DFT results

| Compound | Symmetry | Functional | Computed E_gap [eV] |
|---|---|---|---|
| Cd3ZnSe4 | I-42m | HSE06 | 1.6 |
| Na2SiGeH6 | Pm | PBEsol+D3 | 1.9 |